[HSE06 hybrid DFT] Si vacancy with added 4 H near the interface of SiO2 on the polar faces of 4H-SiC, 0.7 Å into the 4H-SiC from interface 1, the Si face, (0001), of 4H-SiC against SiO2 (remark: one site in one model; one charge is only metastable; the defect moves or rebonds away from this site; includes a wider rearrangement of the stack; its depth differs with its charge; this method missed its lab check): E_t − E_v (+4/0), 4H-SiC = -0.93 eV